Simulation summary

According to r²SCAN+rVV10, the ε-FeSi-type nickel monosilicide (001) surface (6.7 Å film) has a workfunction of 4.72 eV. In the lab, NiSi (Pnma) shows a work function of 4.7 eV. At the r²SCAN level, the CaBi$_{2}$ (001) surface in Cmcm, no. 63 (4.5 Å film) shows a workfunction of 3.98 eV. At the PBEsol level, the NbMo$_{5}$ (100) surface in P2/m, no. 10 (11.0 Å film) shows a workfunction of 3.53 eV. At the PBE level, a thin film exposing the (110) face of iron monoaluminide (about 8 Å thick, with Sn for the outermost Al) shows a workfunction of 4.19 eV. At the PBE level, the MoNiSi (110) surface in F$\bar{4}$3m, no. 216 (9.9 Å film) shows a workfunction of 4.76 eV. At the LDA level, a two-dimensional crystal of TiSn$_{2}$Se$_{6}$ in C2/m, no. 12 (1 layer) shows a workfunction of 5.91 eV. At the PBEsol level, a thin film exposing the (11$\bar{2}$0) face of dicalcium nitride (about 9 Å thick) shows a workfunction of 2.36 eV. At the optB86b-vdW level, the layered lithium cobalt oxide (11$\bar{2}$0) surface in R$\bar{3}$m, no. 166 (5.6 Å film) shows a workfunction of 4.55 eV. In experiments on LiCoO2 (R-3m), the work function is 4.36 eV (p-type). According to optB88-vdW, the (10-10) surface of PtNiTe2 in P-3m1 (10.8 Å film) has a workfunction of 4.75 eV. According to optB88-vdW, a sheet of Fe2PAsSe6 in Cm (2 layers) (remark: doubtful) has a workfunction of 5.30 eV. According to PBE, the ordered Sn$_{0.5}$Ge$_{0.5}$ (100) surface in Fmmm, no. 69 (11.0 Å film) has a workfunction of 4.17 eV. According to PBEsol, the BaZrPI (11$\bar{2}$0) surface in R3m, no. 160 (8.1 Å film) has a workfunction of 2.28 eV.